Computed values

WC predicts that CaTiH6 (R-3m) (remark: doubtful: it relaxed to a cell whose proportions differ from the given one's by over 8%) has a formation energy of -0.16 eV/atom.
SevenNet-0 (machine-learned potential) gives U2Fe3Al (P63/mmc) (remark: doubtful: it relaxed to a cell whose proportions differ from the given one's by over 8%) a formation energy of -0.30 eV/atom.